{"formula": "Ge in place of one N atom 2.4 Å below the N-terminated ε-TaN(10-11) surface", "xc": "RPBE on rescaled rev-vdW-DF2 geometries", "remark": "the same calculation in rev-vdW-DF2 missed its lab check on pure metals", "substitution energy (Ge taken from solid Ge, N returned to gaseous NH3 minus 3/2 H2) [eV]": 5.41, "segregation energy E_seg with respect to the same type of site at a depth of 4.8 Å (negative if this site is favoured) [eV]": -0.35}
{"formula": "Pt in place of one Si atom in the top plane of the Si-terminated IrSi(011) surface", "case": "axes b < a < c", "xc": "RPBE on rescaled rev-vdW-DF2 geometries", "remark": "the same calculation in rev-vdW-DF2 missed its lab check on pure metals", "reaction energy ΔE for host + Pt(s) → Pt-substituted host + Si(s) [eV]": 1.84}
{"formula": "W in place of one Si atom in the top plane of the Si-terminated tetragonal MoSi2(112) surface", "xc": "r²SCAN+rVV10 on rescaled rev-vdW-DF2 geometries", "remark": "the same calculation in rev-vdW-DF2 missed its lab check on pure metals", "reaction energy ΔE for host + W(s) → W-substituted host + Si(s) [eV]": 2.85, "segregation energy E_seg with respect to the same type of site at a depth of 4.4 Å (negative if this site is favoured) [eV]": 0.12}
{"formula": "Ru(0001) with one Ru atom 4.2 Å below the surface replaced by I", "xc": "rev-vdW-DF2", "remark": "this method missed its lab check on pure metals", "formation energy of substitutional I on the Ru site relative to HI(g) − 1/2 H2(g) and Ru(s) [eV]": 3.57}
{"formula": "Rh(100) with one Rh atom 1.8 Å below the surface replaced by Sb", "xc": "rev-vdW-DF2", "remark": "this method missed its lab check on pure metals", "energy change on replacing one rhodium atom with antimony drawn from gaseous SbH3 less 3/2 H2, the removed atom going to solid rhodium [eV]": -1.84, "segregation energy E_seg with respect to the same type of site at a depth of 3.7 Å (negative if this site is favoured) [eV]": -0.14}
{"formula": "C in place of one Si atom 4.9 Å below the Ni/Si-terminated NiSi(111) surface", "case": "axes b < a < c", "xc": "r²SCAN+rVV10 on rescaled rev-vdW-DF2 geometries", "remark": "the same calculation in rev-vdW-DF2 missed its lab check on pure metals", "ΔE_sub for C replacing Si, with μ(C) = E(CH4, gas) − 2 E(H2, gas) and μ(Si) = E(solid Si) per atom [eV]": 4.51}
{"formula": "P substituting for one Ru atom in the top layer of the Al/Ru-terminated RuAl(110) surface", "xc": "r²SCAN+rVV10 on rescaled rev-vdW-DF2 geometries", "remark": "the same calculation in rev-vdW-DF2 missed its lab check on pure metals; the slab may have a lower magnetic state", "energy change on replacing one ruthenium atom with phosphorus drawn from gaseous PH3 less 3/2 H2, the removed atom going to solid ruthenium [eV]": -0.98, "segregation energy E_seg with respect to the same type of site at a depth of 4.2 Å (negative if this site is favoured) [eV]": -1.88}
{"formula": "Sn substituting for one Si atom at a depth of 4.1 Å in Si-terminated NbSi2(10-12)", "xc": "rev-vdW-DF2", "remark": "this method missed its lab check on pure metals", "substitution energy referenced to solid α-Sn and solid Si [eV]": 1.45}
{"formula": "substitutional Ir at a top-layer Al site of the Al/Ni-terminated NiAl(110) surface", "xc": "RPBE on rescaled rev-vdW-DF2 geometries", "remark": "the same calculation in rev-vdW-DF2 missed its lab check on pure metals", "reaction energy ΔE for host + Ir(s) → Ir-substituted host + Al(s) [eV]": 1.49, "segregation energy E_seg with respect to the same type of site at a depth of 4.2 Å (negative if this site is favoured) [eV]": 0.19}
{"formula": "Si-terminated C54 TiSi2(111) slab with N substituted at one Si site 4.4 Å below the surface", "case": "unit cell with a < b < c, N leaves the site during geometry optimization", "xc": "BEEF-vdW on rescaled rev-vdW-DF2 geometries", "remark": "the same calculation in rev-vdW-DF2 missed its lab check on pure metals; the clean surface is partly reconstructed; metastable, as a structure with a displaced host atom lies lower", "energy change on replacing one silicon atom with nitrogen drawn from gaseous NH3 less 3/2 H2, the removed atom going to solid silicon [eV]": 2.70}
{"formula": "Cl substituting for one Al atom at a depth of 5.4 Å in Al-terminated Al3Ti(110)", "xc": "BEEF-vdW on rescaled rev-vdW-DF2 geometries", "remark": "the same calculation in rev-vdW-DF2 missed its lab check on pure metals", "formation energy of substitutional Cl on the Al site relative to HCl(g) − 1/2 H2(g) and Al(s) [eV]": 2.50}
{"formula": "Ir(100) with one Ir atom 3.8 Å below the surface replaced by Ge", "xc": "r²SCAN+rVV10 on rescaled rev-vdW-DF2 geometries", "remark": "the same calculation in rev-vdW-DF2 missed its lab check on pure metals; the real surface reconstructs, unlike this one", "reaction energy ΔE for host + Ge(s) → Ge-substituted host + Ir(s) [eV]": 0.48}
{"formula": "Mo(111) with one Mo atom 5.2 Å below the surface replaced by C", "case": "C moves off-site on relaxation", "xc": "r²SCAN+rVV10 on rescaled rev-vdW-DF2 geometries", "remark": "the same calculation in rev-vdW-DF2 missed its lab check on pure metals", "ΔE_sub for C replacing Mo, with μ(C) = E(CH4, gas) − 2 E(H2, gas) and μ(Mo) = E(solid Mo) per atom [eV]": 4.30}
{"formula": "Ru substituted at the Ti position in non-crystalline TiB2", "case": "avg. over sites", "xc": "RPBE on r²SCAN geometries", "remark": "not checked against measurements; a learned potential made the glass", "E_sub (vs. bulk Ru and bulk Ti) [eV]": 1.09}
{"formula": "Pt in place of one Pd atom 1.9 Å below the Pd(100) surface", "xc": "RPBE on rescaled rev-vdW-DF2 geometries", "remark": "the same calculation in rev-vdW-DF2 missed its lab check on pure metals", "reaction energy ΔE for host + Pt(s) → Pt-substituted host + Pd(s) [eV]": -0.07, "segregation energy E_seg with respect to the same type of site at a depth of 3.9 Å (negative if this site is favoured) [eV]": 0.02}
{"formula": "Mg in place of one Si atom 6.1 Å below the Si-terminated CoSi2(111) surface", "xc": "r²SCAN+rVV10 on rescaled rev-vdW-DF2 geometries", "remark": "the same calculation in rev-vdW-DF2 missed its lab check on pure metals; the thin clean slab is slightly more stable with its upper planes slid", "reaction energy ΔE for host + Mg(s) → Mg-substituted host + Si(s) [eV]": 1.51}
{"formula": "C in place of one Ti atom 4.2 Å below the TiN(100) surface", "case": "C moves off-site on relaxation", "xc": "rev-vdW-DF2", "remark": "this method missed its lab check on pure metals; run without spin, though it may be magnetic", "ΔE_sub for C replacing Ti, with μ(C) = E(CH4, gas) − 2 E(H2, gas) and μ(Ti) = E(solid Ti) per atom [eV]": 8.34}
{"formula": "substitutional Pt at the Co site 2.1 Å below the Al/Co-terminated CoAl(110) surface", "xc": "RPBE on rescaled rev-vdW-DF2 geometries", "remark": "the same calculation in rev-vdW-DF2 missed its lab check on pure metals", "E_f(Pt_Co) vs. solid Pt and FM bulk Co [eV]": -0.84, "segregation energy E_seg with respect to the same type of site at a depth of 4.1 Å (negative if this site is favoured) [eV]": -0.22}
{"formula": "Sb in place of one Si atom in the top plane of the Si-terminated tetragonal WSi2(112) surface", "xc": "rev-vdW-DF2", "remark": "this method missed its lab check on pure metals", "energy change on replacing one silicon atom with antimony drawn from gaseous SbH3 less 3/2 H2, the removed atom going to solid silicon [eV]": -2.22, "segregation energy E_seg with respect to the same type of site at a depth of 4.4 Å (negative if this site is favoured) [eV]": -2.75}
{"formula": "W(110) with one top-layer W atom replaced by Ga", "xc": "RPBE on rescaled rev-vdW-DF2 geometries", "remark": "the same calculation in rev-vdW-DF2 missed its lab check on pure metals", "energy change on replacing one tungsten atom with gallium drawn from gaseous GaH3 less 3/2 H2, the removed atom going to solid tungsten [eV]": -2.06, "segregation energy E_seg with respect to the same type of site at a depth of 4.4 Å (negative if this site is favoured) [eV]": -1.68}
{"formula": "Cu(110) with one Cu atom 2.5 Å below the surface replaced by Sb", "xc": "r²SCAN+rVV10 on rescaled rev-vdW-DF2 geometries", "remark": "the same calculation in rev-vdW-DF2 missed its lab check on pure metals", "energy change on replacing one copper atom with antimony drawn from gaseous SbH3 less 3/2 H2, the removed atom going to solid copper [eV]": -0.56, "segregation energy E_seg with respect to the same type of site at a depth of 3.7 Å (negative if this site is favoured) [eV]": 0.05}
{"formula": "one titanium atom incorporated in gamma-phase TiAl at the aluminum lattice site 5.5 Å below the (110) surface terminated by aluminum", "case": "(hkl) based on the 4-atom cell", "xc": "RPBE on rescaled rev-vdW-DF2 geometries", "remark": "the same calculation in rev-vdW-DF2 missed its lab check on pure metals", "reaction energy ΔE for host + Ti(s) → Ti-substituted host + Al(s) [eV]": 0.91}
{"formula": "S in place of one Si atom 2.1 Å below the Ru/Si-terminated CsCl-type RuSi(110) surface", "xc": "rev-vdW-DF2", "remark": "this method missed its lab check on pure metals", "substitution energy of S for Si (S referenced to gas-phase H2S minus H2, Si to solid Si) [eV]": 1.63, "segregation energy E_seg with respect to the same type of site at a depth of 4.2 Å (negative if this site is favoured) [eV]": -0.22}
{"formula": "S in place of one Si atom 4.2 Å below the Si-terminated MnP-type RhSi(011) surface", "case": "axes b < a < c", "xc": "rev-vdW-DF2", "remark": "this method missed its lab check on pure metals; run without spin, though it may be magnetic", "substitution energy of S for Si (S referenced to gas-phase H2S minus H2, Si to solid Si) [eV]": 1.05}
{"formula": "Ru substituted at the W position in non-crystalline W64B20N16", "case": "avg. over sites", "xc": "PBEsol on r²SCAN geometries", "remark": "not checked against measurements; a learned potential made the glass", "E_sub (vs. bulk Ru and bulk W) [eV]": -0.15}
{"formula": "substitutional F at a top-layer Si site of the Si-terminated Mo3Si(110) surface", "case": "F moves off-site on relaxation", "xc": "r²SCAN+rVV10 on rescaled rev-vdW-DF2 geometries", "remark": "the same calculation in rev-vdW-DF2 missed its lab check on pure metals", "formation energy of substitutional F on the Si site relative to HF(g) − 1/2 H2(g) and Si(s) [eV]": 1.24, "segregation energy E_seg with respect to the same type of site at a depth of 3.2 Å (negative if this site is favoured) [eV]": -3.73}
{"formula": "Al substituted at the Ta position in non-crystalline Ta75Si25", "case": "avg. over sites", "xc": "RPBE on r²SCAN geometries", "remark": "not checked against measurements; a learned potential made the glass", "E_sub (vs. bulk Al and bulk Ta) [eV]": -0.02}
{"formula": "single C-for-Zr substitution 4.3 Å under the terminating Si plane of ZrSi2(021)", "case": "axes c < a < b, C relaxes off the site", "xc": "rev-vdW-DF2", "remark": "this method missed its lab check on pure metals", "ΔE_sub for C replacing Zr, with μ(C) = E(CH4, gas) − 2 E(H2, gas) and μ(Zr) = E(solid Zr) per atom [eV]": 5.97, "segregation energy E_seg with respect to the same type of site at a depth of 4.6 Å (negative if this site is favoured) [eV]": -0.42}
{"formula": "P substituting for one Al atom at a depth of 5.3 Å in Al-terminated Al3Ta(110)", "xc": "rev-vdW-DF2", "remark": "this method missed its lab check on pure metals", "energy change on replacing one aluminum atom with phosphorus drawn from gaseous PH3 less 3/2 H2, the removed atom going to solid aluminum [eV]": 0.35}
{"formula": "Br_Al in RhAl(110) (Al/Rh-terminated, site depth 2.2 Å)", "xc": "r²SCAN+rVV10 on rescaled rev-vdW-DF2 geometries", "remark": "the same calculation in rev-vdW-DF2 missed its lab check on pure metals", "formation energy of substitutional Br on the Al site relative to HBr(g) − 1/2 H2(g) and Al(s) [eV]": 6.03, "segregation energy E_seg with respect to the same type of site at a depth of 4.3 Å (negative if this site is favoured) [eV]": -0.72}
{"formula": "W in place of one Ir atom 4.4 Å below the Al/Ir-terminated IrAl(110) surface", "xc": "BEEF-vdW on rescaled rev-vdW-DF2 geometries", "remark": "the same calculation in rev-vdW-DF2 missed its lab check on pure metals", "reaction energy ΔE for host + W(s) → W-substituted host + Ir(s) [eV]": 2.96}
{"formula": "Al in place of one Ti atom 0.8 Å below the Si/Ti-terminated TiSi(210) surface", "case": "axes b < c < a", "xc": "r²SCAN+rVV10 on rescaled rev-vdW-DF2 geometries", "remark": "the same calculation in rev-vdW-DF2 missed its lab check on pure metals", "reaction energy ΔE for host + Al(s) → Al-substituted host + Ti(s) [eV]": 1.90, "segregation energy E_seg with respect to the same type of site at a depth of 5.1 Å (negative if this site is favoured) [eV]": -0.99}